{"compound": "Zr2RhZn2In6", "space_group": "P4/mmm, #123", "method": "DFT-r2SCAN", "Bader volume averaged over Zr sites [Å3]": 16.9, "Bader volume averaged over Rh sites [Å3]": 20.2, "Bader volume averaged over Zn sites [Å3]": 18.1, "Bader volume averaged over In sites [Å3]": 22.1}
{"compound": "BaAg2SnTe4", "space_group": "I222", "method": "DFT-HSE06", "calculated band gap including spin-orbit coupling [eV]": 0.19}
{"compound": "CaScIrO6", "space_group": "P-31c, #163", "method": "DFT-r2SCAN", "3d-projected local density of states at the Fermi level per eV per calcium atom": 0.037, "3d-projected local density of states at the Fermi level per eV per scandium atom": 0.054, "5d-projected local density of states at the Fermi level per eV per iridium atom": 1.34, "2p-projected local density of states at the Fermi level per eV per oxygen atom": 0.42}
{"compound": "YBi2TaO7", "space_group": "Imma, #74", "method": "DFT-r2SCAN", "principal EFG component Vzz at the Y site [×10²¹ V/m²]": 14.7, "(Vxx − Vyy)/Vzz at the Y site": 0.24, "principal EFG component Vzz at the Ta site [×10²¹ V/m²]": 15.3, "(Vxx − Vyy)/Vzz at the Ta site": 0.88, "magnitude of CQ(Ta) [MHz]": 1176, "highest NQR transition frequency for Ta [MHz]": 231}
{"compound": "SmPd2Si", "space_group": "Pnma, #62", "method": "DFT-r2SCAN", "400–700 nm absorption cross section per volume of a sphere in water in the small-particle limit [μm²/μm³]": 17, "700–1350 nm absorption cross section per volume of a sphere in water in the small-particle limit [μm²/μm³]": 4.7}
{"compound": "Cs2NpO2S2", "space_group": "C2/m", "method": "r²SCAN+rVV10", "dNN(Np–O) [Å]": 1.81, "dNN(Np–S) [Å]": 2.71, "dNN(Cs–O) [Å]": 3.02}
{"compound": "Mg4IrGa", "space_group": "I4/mcm, #140", "method": "DFT-r2SCAN", "plasma energy ħω_p [eV]": 5.05, "r.m.s. Fermi speed [×10⁵ m/s]": 7.24, "ρ·λ [×10⁻¹⁶ Ω m²]": 14.9, "minimum unscreened plasma frequency [eV]": 4.96, "maximum Drude plasma frequency [eV]": 5.23, "ρλ along the most favorable axis [×10⁻¹⁶ Ω m²]": 13.9}
{"compound": "C13H13BrCuN2O2", "space_group": "P-1, #2", "method": "r²SCAN+rVV10", "C 2p orbital occupancy per atom": 2.7, "occupied C 2p band centre relative to the VBM [eV]": -5.36, "O 2p orbital occupancy per atom": 4.7, "occupied O 2p band centre relative to the VBM [eV]": -3.87, "Br 4p orbital occupancy per atom": 5.6, "occupied Br 4p band centre relative to the VBM [eV]": -1.53}